formula  symmetry  method  HSE06 conduction-band complexity factor  HSE06 conduction-band effective mass in the light-mass direction [mₑ]  largest principal electron effective mass (HSE06) [mₑ]  HSE06 minimum direct CB1–CB2 splitting near the CBM [eV]  assured Nv*K* for electrons (HSE06)  assured HSE06 electron DOS effective mass [mₑ]
Y3GaO6  Cmc2_1, orthorhombic  HSE06 hybrid DFT  1  0.46  0.49  0.93  1  0.47